r²SCAN gives Fe3Co (C2/m) a Co local moment of 1.99 μ_B.
r²SCAN predicts that NbFeCo (Imma) has a Nb local moment of 0.19 μ_B, a Fe local moment of 2.68 μ_B and a Co local moment of 1.71 μ_B.
r²SCAN predicts that YTiFe10 (Pmmm) has an Y local moment of -0.36 μ_B and a Ti local moment of -1.25 μ_B.
r²SCAN gives KEu4F10 (I4/m) a Eu local moment of 6.58 μ_B.
r²SCAN gives K6CdF12 (R-3) a Cd local moment of 0.19 μ_B.
r²SCAN gives Co4Ni8Pt (C2/m) a Pt local moment of 0.37 μ_B.
r²SCAN gives Fe2RhAu (I4/mmm) a Fe local moment of 3.25 μ_B, a Rh local moment of 0.83 μ_B and an Au local moment of 0.14 μ_B.
r²SCAN gives Y2MnRuSi2 (P-4m2) a Mn local moment of 3.26 μ_B, a Ru local moment of -0.03 μ_B and a Si local moment of -0.06 μ_B.
r2SCAN+rVV10 gives Na3PuTi2Te6 (C2/m) a Pu local moment of 5.00 μ_B and a Ti local moment of 0.93 μ_B.
r²SCAN gives MnCo5 (P4/mmm) a Mn local moment of 3.38 μ_B.
r²SCAN predicts that CaPd2O4 (I41/a) has a Pd local moment of 0.30 μ_B and an O local moment of 0.16 μ_B.
r2SCAN+U gives Y4CoCr3O12 (P-1) a Co local moment of 0.09 μ_B.